Simulation summary

| formula | symmetry | functional | mean E_vac for a set of vacancies [eV] |
|---|---|---|---|
| Hf5Si3 | P63/mcm | PBEsol | 2.38 |
| VScGe | I4/mmm, tetragonal | r2SCAN | 2.33 |
| NiAs-type CoSb | - | r2SCAN | 1.30 |
| B2 CoZr | Pm3̄m, cubic | r2SCAN | 1.99 |
| USi₃ | Pm3̄m, cubic | r2SCAN | 1.45 |
| TiGeSi | C2/c, monoclinic | r2SCAN | 1.96 |
| B2 IrSc | Pm3̄m, cubic | r2SCAN | 2.03 |
| Ga₃Au₆Sr₂ | R3̄c, rhombohedral | r2SCAN | 0.79 |
| Sn₄La₅ | Pnma, orthorhombic | r2SCAN | 1.52 |
| CoRu | Pmma | r2SCAN | 2.06 |
| Al₄Sr | I4/mmm, tetragonal | r2SCAN | 1.17 |
| GdCu3Al2 | Cmmm | r2SCAN | 1.62 |
| CuAl8 | I4/mmm | r2SCAN | 0.83 |
| Th3Ni4Si4 | Immm | r2SCAN | 2.31 |
| B2 AlPd | - | r2SCAN | 0.77 |
| W₇Ti | Im3̄m, cubic | r2SCAN | 4.02 |
| YCuSn2 | P4/nmm | r2SCAN | 0.98 |
| PtSi2 | Pnnm | r2SCAN | 1.87 |
| Ni₂Si₃ | Pnma, orthorhombic | r2SCAN | 0.94 |
| Sn₃Nb₄ | I4/mmm, tetragonal | r2SCAN | 1.95 |
| CoRu3 | P63/mmc | r2SCAN | 2.17 |
| Y5Si3 | P63/mcm | r2SCAN | 1.83 |
| FeB-type YCu | Pnma | r2SCAN | 1.60 |
| Co3GeSi2 | P6/mmm | r2SCAN | 2.03 |
| Ni₄Sc₃Si₄ | Immm, orthorhombic | r2SCAN | 1.92 |
| GaCo₂Hf₂ | P4/mbm, tetragonal | r2SCAN | 1.27 |
| Al₂Zn₂La | I4/mmm, tetragonal | r2SCAN | 1.86 |
| YAlSi | Cmcm | r2SCAN | 1.79 |
| Sc2Ti3Ge4 | P21/c | r2SCAN | 2.09 |
| L10 AgPd | - | r2SCAN | 1.19 |
| AlCo₈ | I4/mmm, tetragonal | r2SCAN | 1.72 |
| CsCl-type ZnY | - | r2SCAN | 1.50 |